Calculated properties

## Cl3InNb in #148
r2SCAN+rVV10 results
shear modulus: 9 GPa
Young's modulus: 23 GPa

## F3In in #63
HSE06 results
computed band gap: 6.47 eV
lab value: F3In (R-3c): band gap = 8.2 eV

## H9IrLi2Ni6 in #162
r2SCAN results
bulk modulus: 156 GPa

## AlCl2Te2Y in #13
r2SCAN results
density: 3.63 g/cm³
energy above competing phases: 16 meV/atom
cohesive energy: 4.10 eV/atom

## vacancy-ordered double perovskite Cl6Rb2Ti
r2SCAN+rVV10 results
bulk modulus: 19 GPa

## O3SeSi2 in #46
DD-RSH-CAM with spin-orbit coupling results
computed band gap: 7.11 eV

## Mo7Tc in #229, spin-orbit: if heavy
anisotropic Eliashberg theory in r2SCAN results
superconducting temperature by anisotropic Eliashberg theory in r2SCAN, with any correction for spin-orbit coupling: 10.4 K

## GeSe2TeTh4 in #123
r2SCAN+rVV10 results
density: 9.57 g/cm³
energy above competing phases: 75 meV/atom
cohesive energy: 6.06 eV/atom
states at Fermi level: 0.68 per eV per atom

## (10-11) C2SiZr3 surface in #194
r2SCAN results
surface energy: 2.10 J/m2

## Cu2O4Y in #15
r2SCAN+U results
density: 6.11 g/cm³
energy above competing phases: -43 meV/atom

## ordered Hg0.5Cd0.25Zn0.25S in #31
r2SCAN+rVV10 results
bulk modulus: 66 GPa

## Sr2PaP3 in C2/m
a fit to the RPA's screening (on r2SCAN's bands) results
inverse range of the screening: 1.25 Å⁻¹

## Au2CdCs2P2 in #12
r2SCANh results
computed band gap: 1.93 eV

## Ag2ZnGeSe4 in I-4, temperature: 600, bands: hse06, carriers: electrons, doping: 19
perturbation theory (r2SCAN) results
electronic permittivity, as AMSET was given it: 8.4

## CsS6Sn4Tl3 in #146
r2SCAN+rVV10 results
computed least direct gap: 1.32 eV

## (10-14) CNi3 surface in #167, no spin
r2SCAN results
surface energy: 2.18 J/m2